First-principles data

| Formula | Symmetry | Functional | Result |
|---|---|---|---|
| Sr2RhPt3 | R-3m | r²SCAN | volume 19.6 Å³ per atom |
| VCr2MnO6 | P1 | r²SCAN+U | electrons per atom (filled shells, Mn 3d) 5.1; band centre from the valence band top (filled shells, Mn 3d) -3.02 eV; electrons per atom (filled shells, Cr 3d) 4.1; band centre from the valence band top (filled shells, Cr 3d) -3.18 eV; electrons per atom (filled shells, V 3d) 2.9; band centre from the valence band top (filled shells, V 3d) -3.81 eV |
| Fe2ScGeC | Cmcm | r²SCAN | volume 13.1 Å³ per atom |
| CsK2PbCl5 | Immm | r²SCAN+rVV10 | electron mass (along a) 0.13 m_e; electron mass (along b) 3.1 m_e |
| Al2CdSeS3 | P1 | r²SCAN+SOC | valence spin splitting 7 meV; valence spin splitting coefficient α 0.11 eV Å; conduction spin splitting 0.00 meV; conduction spin splitting coefficient α 0.06 eV Å |
| PdNi3K2F12 | R-3m | r²SCAN+U | effective density of valence states at 300 K 1.3e+20 per cm³; distance to the next valence band of its spin 0.30 eV; distance to the valence top of the other spin 0.23 eV |
| ScBiNa2O4 | P2/m | r²SCAN | nearest neighbours (Sc–O) 2.15 Å; nearest neighbours (Bi–O) 2.36 Å; nearest neighbours (Na–O) 2.39 Å |
| (NH4)2PO3F·H2O | P21/c | r²SCAN+rVV10 | mean Bader basin volume (N) 16.8 Å³; mean Bader basin volume (H) 2.4 Å³; mean Bader basin volume (P) 3.0 Å³; mean Bader basin volume (O) 18.5 Å³; mean Bader basin volume (F) 16.5 Å³ |